formula; space group; case; method; result
MgSnP₂; I-42d; 119Sn Mössbauer effect; r2SCAN meta-GGA; "isomer shift against CaSnO3 or SnO2 (Sn) 1.58 mm/s; quadrupole splitting (Sn) -0.01 mm/s; field gradient Vzz (Sn) 0.125 ×10²¹ V/m²; field gradient's asymmetry (Sn) 0.00"
BaSnS₂; Pm; 119Sn Mössbauer effect; r2SCAN+rVV10; "isomer shift against CaSnO3 or SnO2 (Sn) 2.93 mm/s; quadrupole splitting (Sn) 1.91 mm/s; field gradient Vzz (Sn) -23.0 ×10²¹ V/m²; field gradient's asymmetry (Sn) 0.17"
HfNbSn; P4/nmm; 119Sn Mössbauer spectrum; r2SCAN meta-GGA; "isomer shift against CaSnO3 or SnO2 (Sn) 1.58 mm/s; quadrupole splitting (Sn) 0.35 mm/s; field gradient Vzz (Sn) -4.19 ×10²¹ V/m²; field gradient's asymmetry (Sn) 0.00"
TlPuSn₂I₈; P2/m; 119Sn Mössbauer effect; r2SCAN meta-GGA; "isomer shift against CaSnO3 or SnO2 (Sn) 4.01 mm/s; quadrupole splitting (Sn) 0.26 mm/s; field gradient Vzz (Sn) -3.03 ×10²¹ V/m²; field gradient's asymmetry (Sn) 0.47"
Li₂Mn₃SnO₈; Cmc2₁; 119Sn Mössbauer effect; r2SCAN meta-GGA; "isomer shift against CaSnO3 or SnO2 (Sn) 0.22 mm/s; quadrupole splitting (Sn) -0.67 mm/s; field gradient Vzz (Sn) 7.97 ×10²¹ V/m²; field gradient's asymmetry (Sn) 0.31"
SnVO(PO4); P-1; 119Sn Mössbauer spectrum; r2SCAN meta-GGA; "isomer shift against CaSnO3 or SnO2 (Sn) 3.70 mm/s; quadrupole splitting (Sn) 2.43 mm/s; field gradient Vzz (Sn) -28.4 ×10²¹ V/m²; field gradient's asymmetry (Sn) 0.43"
MnSnTe₂; R-3m; 119Sn Mössbauer effect; r2SCAN+rVV10; "isomer shift against CaSnO3 or SnO2 (Sn) 3.61 mm/s; quadrupole splitting (Sn) 0.02 mm/s; field gradient Vzz (Sn) -0.20 ×10²¹ V/m²; field gradient's asymmetry (Sn) 0.00"
Ba₂ScSnO₆; Fm-3m; 119Sn Mössbauer effect; r2SCAN meta-GGA; "isomer shift against CaSnO3 or SnO2 (Sn) 0.07 mm/s; quadrupole splitting (Sn) 0.00 mm/s"
SrLaFeSnO₆; Pc; 119Sn Mössbauer effect; r2SCAN meta-GGA; "isomer shift against CaSnO3 or SnO2 (Sn) 0.17 mm/s; quadrupole splitting (Sn) -0.08 mm/s; field gradient Vzz (Sn) 0.94 ×10²¹ V/m²; field gradient's asymmetry (Sn) 0.68"
Ca₃In₄Sn; Cmcm; 119Sn Mössbauer effect; r2SCAN meta-GGA; "isomer shift against CaSnO3 or SnO2 (Sn) 1.96 mm/s; quadrupole splitting (Sn) 1.35 mm/s; field gradient Vzz (Sn) -15.7 ×10²¹ V/m²; field gradient's asymmetry (Sn) 0.48"
KSn₂Cl₅; I4/mcm; 119Sn Mössbauer effect; r2SCAN+rVV10; "isomer shift against CaSnO3 or SnO2 (Sn) 4.03 mm/s; quadrupole splitting (Sn) -1.24 mm/s; field gradient Vzz (Sn) 13.7 ×10²¹ V/m²; field gradient's asymmetry (Sn) 0.76"
IrAuSn₄; P4/mmm; 119Sn Mössbauer effect; r2SCAN meta-GGA; "isomer shift against CaSnO3 or SnO2 (Sn) 2.13 mm/s; quadrupole splitting (Sn) 0.99 mm/s; field gradient Vzz (Sn) 10.4 ×10²¹ V/m²; field gradient's asymmetry (Sn) 0.97"
Ni2CuSn; Pmmn; 119Sn Mössbauer spectrum; r2SCAN meta-GGA; "isomer shift against CaSnO3 or SnO2 (Sn) 1.32 mm/s; quadrupole splitting (Sn) -0.18 mm/s; field gradient Vzz (Sn) 2.22 ×10²¹ V/m²; field gradient's asymmetry (Sn) 0.13"
Li₂MgSnCl₆; R3; 119Sn Mössbauer effect; r2SCAN meta-GGA; "isomer shift against CaSnO3 or SnO2 (Sn) 4.42 mm/s; quadrupole splitting (Sn) -0.11 mm/s; field gradient Vzz (Sn) 1.34 ×10²¹ V/m²; field gradient's asymmetry (Sn) 0.00"
TlSnVCl6; P312; 119Sn Mössbauer spectrum; r2SCAN+rVV10; "isomer shift against CaSnO3 or SnO2 (Sn) 4.21 mm/s; quadrupole splitting (Sn) -0.30 mm/s; field gradient Vzz (Sn) 3.64 ×10²¹ V/m²; field gradient's asymmetry (Sn) 0.00"
BaCu₆Sn₂; P4/mmm; 119Sn Mössbauer effect; r2SCAN meta-GGA; "isomer shift against CaSnO3 or SnO2 (Sn) 1.94 mm/s; quadrupole splitting (Sn) -0.93 mm/s; field gradient Vzz (Sn) 11.2 ×10²¹ V/m²; field gradient's asymmetry (Sn) 0.00"
Sr₂Rh₅Sn₄; Fmmm; 119Sn Mössbauer effect; r2SCAN meta-GGA; "isomer shift against CaSnO3 or SnO2 (Sn) 1.76 mm/s; quadrupole splitting (Sn) 1.58 mm/s; field gradient Vzz (Sn) -17.9 ×10²¹ V/m²; field gradient's asymmetry (Sn) 0.62"
CaNi9Sn2; P4/mbm; 119Sn Mössbauer spectrum; r2SCAN meta-GGA; "isomer shift against CaSnO3 or SnO2 (Sn) 1.54 mm/s; quadrupole splitting (Sn) 0.31 mm/s; field gradient Vzz (Sn) -3.29 ×10²¹ V/m²; field gradient's asymmetry (Sn) 0.93"
ScAgZnSn; Pmmm; 119Sn Mössbauer spectrum; r2SCAN meta-GGA; "isomer shift against CaSnO3 or SnO2 (Sn) 1.96 mm/s; quadrupole splitting (Sn) -1.77 mm/s; field gradient Vzz (Sn) 21.4 ×10²¹ V/m²; field gradient's asymmetry (Sn) 0.07"
SnP4; P21/c; 119Sn Mössbauer spectrum; r2SCAN meta-GGA; "isomer shift against CaSnO3 or SnO2 (Sn) 3.46 mm/s; quadrupole splitting (Sn) -0.80 mm/s; field gradient Vzz (Sn) 9.10 ×10²¹ V/m²; field gradient's asymmetry (Sn) 0.58"
Rb₂In₂SnO₆; C2/m; 119Sn Mössbauer effect; r2SCAN meta-GGA; "isomer shift against CaSnO3 or SnO2 (Sn) 0.30 mm/s; quadrupole splitting (Sn) -0.56 mm/s; field gradient Vzz (Sn) 6.77 ×10²¹ V/m²; field gradient's asymmetry (Sn) 0.08"
Pd₆Pt₅Sn; Cmmm; 119Sn Mössbauer effect; r2SCAN meta-GGA; "isomer shift against CaSnO3 or SnO2 (Sn) 1.27 mm/s; quadrupole splitting (Sn) -0.03 mm/s"
Bi₂SnS₄; C2/m; 119Sn Mössbauer effect; r2SCAN+rVV10; "isomer shift against CaSnO3 or SnO2 (Sn) 3.92 mm/s; quadrupole splitting (Sn) -0.38 mm/s; field gradient Vzz (Sn) 4.37 ×10²¹ V/m²; field gradient's asymmetry (Sn) 0.61"
2H-SnS₂; -; 119Sn Mössbauer effect; r2SCAN+rVV10; "isomer shift against CaSnO3 or SnO2 (Sn) 1.08 mm/s; quadrupole splitting (Sn) -0.08 mm/s; field gradient Vzz (Sn) 1.02 ×10²¹ V/m²; field gradient's asymmetry (Sn) 0.00"
PaIrSn; F-43m; 119Sn Mössbauer effect; r2SCAN meta-GGA; "isomer shift against CaSnO3 or SnO2 (Sn) 1.76 mm/s; quadrupole splitting (Sn) 0.00 mm/s"
TiCoSn; Pnma; 119Sn Mössbauer effect; r2SCAN meta-GGA; "isomer shift against CaSnO3 or SnO2 (Sn) 1.57 mm/s; quadrupole splitting (Sn) -0.63 mm/s; field gradient Vzz (Sn) 7.60 ×10²¹ V/m²; field gradient's asymmetry (Sn) 0.12"
SrNiPdSn₂; I-4m2; 119Sn Mössbauer effect; r2SCAN meta-GGA; "isomer shift against CaSnO3 or SnO2 (Sn) 1.86 mm/s; quadrupole splitting (Sn) -1.00 mm/s; field gradient Vzz (Sn) 12.0 ×10²¹ V/m²; field gradient's asymmetry (Sn) 0.16"
SrPd3Sn2; P6/mmm; 119Sn Mössbauer spectrum; r2SCAN meta-GGA; "isomer shift against CaSnO3 or SnO2 (Sn) 1.71 mm/s; quadrupole splitting (Sn) 1.27 mm/s; field gradient Vzz (Sn) -15.3 ×10²¹ V/m²; field gradient's asymmetry (Sn) 0.00"
CaSn₂F₆; C2/c; 119Sn Mössbauer effect; r2SCAN meta-GGA; "isomer shift against CaSnO3 or SnO2 (Sn) 3.30 mm/s; quadrupole splitting (Sn) 1.59 mm/s; field gradient Vzz (Sn) -19.0 ×10²¹ V/m²; field gradient's asymmetry (Sn) 0.27"
CuSnGeTe3; P21/m; 119Sn Mössbauer spectrum; r2SCAN+rVV10; "isomer shift against CaSnO3 or SnO2 (Sn) 3.27 mm/s; quadrupole splitting (Sn) 0.34 mm/s; field gradient Vzz (Sn) -4.05 ×10²¹ V/m²; field gradient's asymmetry (Sn) 0.33"
half-Heusler TaRhSn; -; 119Sn Mössbauer effect; r2SCAN meta-GGA; "isomer shift against CaSnO3 or SnO2 (Sn) 1.39 mm/s; quadrupole splitting (Sn) 0.00 mm/s"
AcBiSnO6; P-31c; 119Sn Mössbauer spectrum; r2SCAN meta-GGA; "isomer shift against CaSnO3 or SnO2 (Sn) 0.16 mm/s; quadrupole splitting (Sn) -0.25 mm/s; field gradient Vzz (Sn) 3.02 ×10²¹ V/m²; field gradient's asymmetry (Sn) 0.00"